DFT results

Task: estimate the GGA-PBE result for a (110) slab of HfTa2C3 (I4/mmm, No. 139) (4.5 Å thick film) (remark: doubtful: it includes the strain energy of another functional's geometry).
Answer: surface energy 1.8 J/m²

Task: estimate the PBE+D3(BJ) result for a P_Se center (next to 3 Ga) in InGa3Te2Se2 (P3m1, No. 156) (1-in-8 replacement) (remark: doubtful).
Answer: net spin moment of the cell 0.201 μB and largest spin moment on one atom 0.022 μB

Q: What does GGA-PBEsol give for P substituting for C (next to 6 Zr) in Zr4Nb2C3N3 (P-3m1) (11.1% P)?
A: The lattice constant a is 3.240 Å, the lattice constant c is 15.83 Å, the mean distance from the doped site to its 6 nearest neighbours is 2.464 Å and the change in volume per atom is 2.307 %.

Task: estimate the PBE0@PBE result for a (111) slab of cubic BaCl2 (Fm-3m, No. 225) (12.8 Å thick film).
Answer: theoretical band gap 7.3 eV